Calculated properties

Calculations on BF3 on bare tetragonal rutile TiO2(110) (coverage 0.87 per nm², intact) with r²SCAN+rVV10 (remark: not checked against measurements; depends on the slab's thickness; at best metastable, as a reacted form is lower in r2SCAN+rVV10) yield an adsorption energy, negative when adsorption is favourable of -1.15 eV.

With r²SCAN+rVV10, we obtain for SiCl4 on AlN(0001), top Al atoms three-quarters OH-terminated and one-quarter H2O-terminated (coverage 1.00 per nm², intact) (remark: not checked against measurements; partly dissociated, with a bond stretched by over 18%; the slab has an unscreened polarization field; the surface is metastable, as it has a lower form; a bond of the surface opens) an adsorption energy, negative when adsorption is favourable of -0.69 eV.

Calculations on Co(EtCp)2 adsorbed on hydroxylated α-Al2O3(0001), with 15.3 bridging OH per nm² (coverage 0.73 per nm², intact) with rev-vdW-DF2//r²SCAN+rVV10 (remark: not checked against measurements) yield an adsorption energy, negative when adsorption is favourable of -0.86 eV.

Calculations on BuNH2 adsorbed on amorphous SiO2 with 4.1 Si-CH3 per nm² (coverage 0.69 per nm², intact) with r²SCAN+rVV10 (remark: not checked against measurements; one small patch, and a learned potential made the glass) yield an adsorption energy, negative when adsorption is favourable of -0.61 eV.

With r²SCAN+rVV10, we obtain for trisilylamine adsorbed on a free monolayer of h-BN (coverage 0.74 per nm², intact) (remark: not checked against measurements) an adsorption energy, negative when adsorption is favourable of -0.48 eV.

With optB88-vdW//rev-vdW-DF2, we obtain for SiH3OC(CF3)(CHC(CF3)(O)) on Rh(211) (remark: the same calculation in rev-vdW-DF2 missed its lab check; some starts fell apart, so it may be short-lived) a surface binding energy of the adsorbate, Eb (negative if bound) of -2.52 eV and a formation energy with gas-phase H2O, CH4, SiH4, HF and H2 molecules as reference of 6.70 eV.

With RPBE-D3//r²SCAN+rVV10, we obtain for PhSH adsorbed on bare monoclinic WO3(001) (coverage 0.92 per nm², intact) (remark: not checked against measurements) an adsorption energy, negative when adsorption is favourable of -0.90 eV.

Calculations on adsorbed SiH4 on bare Mo(110) (coverage 0.89 per nm², intact) with r²SCAN+rVV10 (remark: this method missed its lab check; partly dissociated, with a bond stretched by over 18%; at best metastable, as a reacted form is lower in r2SCAN+rVV10) yield an adsorption energy, negative when adsorption is favourable of -2.78 eV.